{"formula": "HfSn2S6", "sg": "R-3", "xc": "PBE+D3(BJ)", "hole mass (harmonic mean over directions) [m_e]": 0.547}
{"formula": "AuPdSn2", "sg": "P-3m1", "xc": "GGA-PBE", "density of states within about 0.2 eV of the Fermi level [states/eV per atom]": 0.364, "mean Fermi velocity [10⁵ m/s]": 9.341}
{"formula": "Zr5CN4", "sg": "I4/mmm", "xc": "SevenNet-l3i5 (machine-learned potential)", "volume [Å³/atom]": 12.5}
{"formula": "Ni2GeSi", "sg": "P21/m", "case": "(010) facet, 6.8 Å film", "xc": "GGA-PBEsol", "remark": "doubtful: it includes the strain energy of another functional's geometry", "surface energy [J/m2]": 1.85}
{"formula": "Y2TeO6", "sg": "R-3", "xc": "HSE06@PBE", "theoretical smallest direct gap [eV]": 4.999}
{"formula": "GeSiO4", "sg": "Cmmm", "case": "(010) surface, 12.2 Å film", "xc": "GGA-PBEsol", "electron affinity [eV]": 5.44}
{"formula": "As2Se3", "case": "free-standing 2D crystal", "xc": "GGA-PBE", "energy of formation [eV/atom]": -0.11}
{"formula": "Hf2CSi", "sg": "Imm2", "xc": "r²SCAN", "lattice constant a [Å]": 3.106, "lattice constant b [Å]": 7.551, "lattice constant c [Å]": 4.954, "density [g/cm³]": 11.35, "mean distance to the nearest neighbour [Å]": 2.242, "shortest distance between two atoms [Å]": 2.029}
{"formula": "GeSi5N8", "sg": "I-4", "case": "neutral missing Si atom (site 1 of 2), 28-atom cell, from the pure elements", "xc": "PBE+D3", "remark": "doubtful: it includes the strain energy of another functional's geometry", "defect formation energy [eV]": 9.99}
{"formula": "BiSbTe3", "sg": "R-3m", "case": "Te-site P (next to 3 Sb), 5.56% P", "xc": "rSCAN", "theoretical widest gap near the Fermi level [eV]": 0.288, "theoretical gap between filled and empty levels [eV]": 0.000}
{"formula": "Ta2VSi6", "sg": "C222", "case": "(001) facet, 13.0 Å film", "xc": "GGA-PBE", "density of states within about 0.2 eV of the Fermi level [states/eV per atom]": 0.734}
{"formula": "Tl3AsSe2S", "sg": "Cm", "xc": "GGA-PBEsol", "hole mass (harmonic mean over directions) [m_e]": 0.291, "highest zone-centre vibration of the computed cell [cm⁻¹]": 334.9, "energy of mixing from Tl3AsSe3 and Tl3AsS3 in the R3m structure [meV/atom]": 1.704}
{"formula": "AlN", "sg": "F-43m", "xc": "HSE06@PBE", "theoretical widest gap near the Fermi level [eV]": 4.621, "theoretical gap between filled and empty levels [eV]": 4.621, "expt.": "band gap 5.4 eV (zincblende, 0 K)"}
{"formula": "ScTaC2", "sg": "R-3m", "case": "N substituting for C, 1 in 14", "xc": "GGA-PBEsol", "lattice constant a [Å]": 3.166, "lattice constant c [Å]": 15.73, "mean distance from the doped site to its 6 nearest neighbours [Å]": 2.253, "change in volume per atom [%]": -0.443}
{"formula": "NiCuAl3", "sg": "P3m1", "case": "(11-20) facet, 4.1 Å film", "xc": "GGA-PBEsol", "theoretical band gap [eV]": 0.00}
{"formula": "rhombohedral Bi", "sg": "R-3m", "case": "(11-20) facet, 9.2 Å film", "xc": "GGA-PBE", "surface energy [J/m2]": 0.32, "expt.": "Bi (phase not stated): mean surface energy 0.55 J/m² (523 K, approximate value)"}
{"formula": "Cu2Al3", "sg": "I4/mmm", "case": "(101) facet, 8.2 Å film", "xc": "DFT-LDA", "remark": "doubtful: it includes the strain energy of another functional's geometry", "surface energy [J/m2]": 1.38}
{"formula": "Be3Ni", "sg": "I4/mmm", "case": "(100) surface, 7.8 Å film", "xc": "GGA-PBEsol", "surface energy [J/m2]": 2.54}
{"formula": "SnCSi6", "sg": "P-42m", "case": "Si-site In (next to 4 Si), 4.17% In", "xc": "GGA-PBE", "lattice constant c [Å]": 5.282, "mean distance from the doped site to its 4 nearest neighbours [Å]": 2.595, "change in volume per atom [%]": 1.604}
{"formula": "HfSn2S5Se", "sg": "P3m1", "xc": "DFT-LDA", "theoretical widest gap near the Fermi level [eV]": 0.608, "theoretical gap between filled and empty levels [eV]": 0.608}
{"formula": "InGaScSb3", "sg": "I4mm", "case": "In-site Cd, 1 in 5", "xc": "r²SCAN", "density of states within about 0.4 eV of the Fermi level [states/eV per atom]": 0.425}
{"formula": "orthorhombic WTe2", "xc": "PBE+D3(BJ)", "volume [Å³/atom]": 24.8}
{"formula": "TaNbN2", "sg": "P-6m2", "xc": "PET-OMAD-S (machine-learned potential)", "energy of formation [eV/atom]": -1.36}
{"formula": "T′-La2CuO4", "sg": "I4/mmm", "case": "(100) facet, 4.0 Å film", "xc": "GGA-PBE", "mean distance to the nearest neighbour [Å]": 2.118, "distance between the film's outermost nuclei [Å]": 2.057, "shortest distance between two atoms [Å]": 1.887}